Computed values

BaNiGa2 (No. 63) by PBEsol => E_f -0.46 eV atom⁻¹
LaNpAu4Ge4 (No. 65) by PBEsol => E_f -0.21 eV atom⁻¹
BaNiO3 (No. 186) by r²SCAN (remark: doubtful) => E_f -1.98 eV atom⁻¹
CdMg4O5 (No. 82) by MACE-MPA-0 (machine-learned potential) => E_f -2.42 eV atom⁻¹
PoSe3 (Im-3m) by PBEsol+SOC (remark: doubtful: it includes the strain energy of another functional's geometry) => E_f 0.07 eV atom⁻¹
Cu2CdGeSe3S (Cm) by PBEsol => E_f -0.35 eV atom⁻¹
MnSnSe4 (No. 12), two-dimensional crystal, 1-layer-thick film by r²SCAN+rVV10 => E_f -0.46 eV atom⁻¹
In2Ag12AlGa (No. 139) by PET-MAD-S 1.6 (machine-learned potential) => E_f -0.01 eV atom⁻¹
MgScNi (No. 189) by HSE06 (remark: doubtful: it includes the strain energy of another functional's geometry) => E_f -0.26 eV atom⁻¹
CsKRb2Ca4As4 (No. 107) by PBEsol+D3(BJ) => E_f -0.89 eV atom⁻¹
Bi3Sb5O14 (No. 1) by PBEsol+D3 (remark: doubtful: it includes the strain energy of another functional's geometry) => E_f -1.30 eV atom⁻¹
Nb4Co4SiGe3 (No. 215) by revTPSS => E_f -0.57 eV atom⁻¹
MgCd3S3Se (P3m1) by r²SCAN+SOC (remark: doubtful: it includes the strain energy of another functional's geometry) => E_f -1.00 eV atom⁻¹
Cu3Au5In (No. 44) by r²SCAN+rVV10+SOC => E_f -0.06 eV atom⁻¹
Y2CrFe3Co2C2 (No. 69) by PBEsol => E_f -0.06 eV atom⁻¹
AgInP2Se6 (No. 163) by mBEEF (remark: doubtful: it includes the strain energy of another functional's geometry) => E_f -0.24 eV atom⁻¹
MgCuAs (P63mc) by r²SCAN => E_f -0.40 eV atom⁻¹
Ge4S6SeTe (No. 160) by r²SCAN => E_f -0.16 eV atom⁻¹
RhPt8Al2 (C2/m) by PBEsol => E_f -0.45 eV atom⁻¹
orthorhombic InS (No. 58) by PBEsol => E_f -0.53 eV atom⁻¹ [experiment: formation enthalpy = -33.6 kcal/mol, or -0.729 eV/atom (298 K, combustion calorimetry)]
Y3C2 (R-3m) by HSE06 (remark: doubtful: it includes the strain energy of another functional's geometry) => E_f -0.40 eV atom⁻¹
Sc2Zn3Si (No. 69) by PBEsol => E_f -0.51 eV atom⁻¹
BaAgCuS2 (Cmme) by HSE06 => E_f -1.06 eV atom⁻¹
CuCoS2 (No. 11) by LDA => E_f -0.45 eV atom⁻¹
Ga5Sb3Se3 (No. 25) by AM05 (remark: doubtful: it includes the strain energy of another functional's geometry) => E_f -0.31 eV atom⁻¹
Al4BN4P (No. 8) by PET-OMat-S (machine-learned potential) => E_f -0.89 eV atom⁻¹
Sr2Au2Sb (No. 71) by BLYP => E_f -0.92 eV atom⁻¹
YAgS2 (No. 5) by LDA (remark: doubtful: it includes the strain energy of another functional's geometry) => E_f -1.40 eV atom⁻¹
AsSBr (No. 11) by LDA (remark: doubtful: it includes the strain energy of another functional's geometry) => E_f -0.47 eV atom⁻¹
Mn6Fe2Co3Ge (No. 38) by r²SCAN (remark: doubtful: it includes the strain energy of another functional's geometry) => E_f -0.05 eV atom⁻¹
InGa2AsSb2 (No. 8) by GAM (remark: doubtful: it includes the strain energy of another functional's geometry) => E_f -0.11 eV atom⁻¹
AlB2As3 (No. 119) by LDA (remark: doubtful: it includes the strain energy of another functional's geometry) => E_f 0.01 eV atom⁻¹